According to HSE06, interstitial-type O defect near the boundary of non-crystalline Al2O3 on non-crystalline InGaZnO4 (amorphous InGaZnO4 layer, 1.5 Å away from interface 1, bonded to 1 oxygen when the charge is +2, and to 1 aluminum and 1 gallium when it is -2) (remark: one site in one model; one charge is only metastable; the glass itself may hold the carrier; includes a wider rearrangement of the stack; the defect moves or rebonds away from this site; not converged with the cell's size; its depth differs with its charge; this method missed its lab check) has a Fermi level above the amorphous InGaZnO4 VBM at which charge states -1 and -2 have equal formation energy of -0.29 eV, a (-1/-2) charge transition level below the CBM of amorphous InGaZnO4 of 2.92 eV, a Fermi level above the amorphous Al2O3 VBM at which charge states -1 and -2 have equal formation energy of -0.69 eV and a (-1/-2) charge transition level below the CBM of amorphous Al2O3 of 6.13 eV.
According to TASK, oxygen-vacancy–selenium complex near the amorphous SiO2/amorphous InGaZnO4 interface (model no. 2) (0.5 Å from interface 1 on the amorphous InGaZnO4 side) (remark: one site in one model; the glass itself may hold the carrier; includes a wider rearrangement of the stack; the same calculation in HSE06 missed its lab check) has a Fermi level above the amorphous InGaZnO4 VBM at which charge states +2 and 0 have equal formation energy of 0.58 eV.